First-principles data

Hg2 S1 Se1 (R3m, No. 160), R3m chemical order, 38% hetero-pairs
functional: Stillinger-Weber (force field)
energy relative to the R3m order with 25% unlike pairs: 0.001 meV/atom

As1 B5 P2 Sb2 (R3m, No. 160), R3m chemical order, 0% hetero-pairs
functional: DFT-r2SCAN
energy relative to the R3m order with 25% unlike pairs: 1.688 meV/atom

Zn2SeTe (R3m), R3m order with 38% unlike pairs
functional: DFT-HSE06
energy relative to the R3m order with 25% unlike pairs: 0.822 meV/atom

TiSiC2 (R3m), R3m order with 12% unlike pairs
functional: PET-OMAD-S (machine-learned potential)
energy relative to the R3m order with 25% unlike pairs: -24.17 meV/atom